DFT-r2SCAN predicts that hexagonal LuCuSn [P63/mmc] has a density of states within about 0.2 eV of the Fermi level of 0.299 states/eV per atom.

DFT-PBEsol gives Mn2N [P63/mmc] a density of states within about 0.2 eV of the Fermi level of 0.858 states/eV per atom, a shear modulus (Hill average) of 205.8 GPa, a Young's modulus (Hill average) of 517.0 GPa, an elastic constant C11 of 623.4 GPa, an elastic constant C12 of 175.1 GPa and an elastic constant C13 of 216.4 GPa.

HSEsol gives Ti3C [Immm] a density of states within about 0.2 eV of the Fermi level of 0.586 states/eV per atom and a mean Fermi velocity of 3.599 10⁵ m/s.

DFT-r2SCAN predicts that trigonal SrGdAu2Ga2 [P-3m1] has a density of states within about 0.2 eV of the Fermi level of 0.520 states/eV per atom, a spin polarisation near the Fermi level of -13.46 % and a largest spin moment on one atom of 7.091 μB.

DFT-PBEsol predicts that hexagonal Ru5Ni [P-6m2] (+2.4% uniaxial strain along [1-100]) has a density of states within about 0.2 eV of the Fermi level of 0.964 states/eV per atom, an energy relative to the unstrained cell of 10.29 meV/atom and a uniaxial stress, positive in tension of 10.56 GPa.

r2SCAN+SOC gives Ba2CuZn [R3m] a density of states within about 0.2 eV of the Fermi level of 0.866 states/eV per atom and a mean Fermi velocity of 3.705 10⁵ m/s.

DFT-r2SCAN gives TiCoAuGa [I-4m2] (at 4 GPa) a density of states within about 0.2 eV of the Fermi level of 0.368 states/eV per atom, a mean Fermi velocity of 2.971 10⁵ m/s, a spin polarisation near the Fermi level of -7.33 % and a largest spin moment on one atom of 1.449 μB.

HLE17 predicts that Sc2RhZn3 [R-3m] has a density of states within about 0.2 eV of the Fermi level of 0.898 states/eV per atom.

DFT-r2SCAN gives orthorhombic SnMoGe2 [Pmc21] (on the lattice of SnPbGe2) a density of states within about 0.2 eV of the Fermi level of 0.265 states/eV per atom, a spin polarisation near the Fermi level of 54.49 % and a largest spin moment on one atom of 1.821 μB.

DFT (LDA) gives cubic CoGaSn [F-43m] a density of states within about 0.2 eV of the Fermi level of 0.648 states/eV per atom and a mean Fermi velocity of 6.108 10⁵ m/s.

SOGGA gives orthorhombic CoCuAg8 [Cmmm] (on the lattice of CoCuPt8) (remark: doubtful) a density of states within about 0.2 eV of the Fermi level of 0.542 states/eV per atom.

DFT-PBEsol predicts that orthorhombic Si3C2Ge [Imm2] has a density of states within about 0.2 eV of the Fermi level of 0.129 states/eV per atom.

AM05 predicts that MnFe5P [P4/mmm] (remark: doubtful) has a density of states within about 0.2 eV of the Fermi level of 1.022 states/eV per atom, a spin polarisation near the Fermi level of -28.71 % and a largest spin moment on one atom of 2.235 μB.

AM05 gives Ba2Zn4AlGaCd2 [Amm2] a density of states within about 0.2 eV of the Fermi level of 0.489 states/eV per atom.

optB88-vdW gives cubic TiVMoCu [F-43m] a density of states within about 0.2 eV of the Fermi level of 1.240 states/eV per atom and a mean Fermi velocity of 2.562 10⁵ m/s.

WC predicts that tetragonal Ti2Ru3 [I4/mmm] has a density of states within about 0.2 eV of the Fermi level of 0.805 states/eV per atom.

DFT-PBEsol predicts that tetragonal LuZrTi2P2 [I4mm] (+1.5% biaxial strain in the (001) plane, other dimensions held) has a density of states within about 0.2 eV of the Fermi level of 0.763 states/eV per atom, an energy relative to the unstrained cell of 7.484 meV/atom and a mean in-plane stress, positive in tension of 4.616 GPa.

DFT-r2SCAN predicts that hexagonal W2Nb3C5 [P-6m2] has a density of states within about 0.2 eV of the Fermi level of 0.522 states/eV per atom.

DFT-PBEsol predicts that Ti7GaN2 [Fm-3m] has a density of states within about 0.2 eV of the Fermi level of 0.998 states/eV per atom, a shear modulus (Hill average) of 78.93 GPa, a Young's modulus (Hill average) of 205.9 GPa, an elastic constant C11 of 294.1 GPa, an elastic constant C12 of 116.2 GPa and an elastic constant C44 of 72.88 GPa.

optB88-vdW predicts that Lu2PbI2 [R-3m] (-2.25% biaxial strain in the (0001) plane, other dimensions held) has a density of states within about 0.2 eV of the Fermi level of 0.227 states/eV per atom, an energy relative to the unstrained cell of 8.278 meV/atom and a mean in-plane stress, positive in tension of -1.584 GPa.

DFT (LDA) predicts that TaRu3Al2 [P4/mmm] (on the lattice of TaRu3In2) has a density of states within about 0.2 eV of the Fermi level of 0.438 states/eV per atom.

TPSS gives hexagonal MgB2 (+3% uniaxial strain along [11-20], other dimensions held) a density of states within about 0.2 eV of the Fermi level of 0.237 states/eV per atom and a mean Fermi velocity of 8.174 10⁵ m/s.

r2SCAN-L predicts that tetragonal YHfNi [P4/nmm] has a density of states within about 0.2 eV of the Fermi level of 0.996 states/eV per atom.

DFT-HSE06 predicts that L12 PtCu3 (+3% uniaxial strain along [110]) has a density of states within about 0.2 eV of the Fermi level of 0.283 states/eV per atom, a mean Fermi velocity of 8.414 10⁵ m/s, an energy relative to the unstrained cell of 4.494 meV/atom and a uniaxial stress, positive in tension of 3.526 GPa.